DFT results

Compound & Symmetry & Functional & Mean distance from Mg to its 4 nearest neighbours [Å] \\
\hline
ordered Mg$_{0.75}$Zn$_{0.25}$Se$_{0.75}$Te$_{0.25}$ & P1 & DFT-LDA & 2.592 \\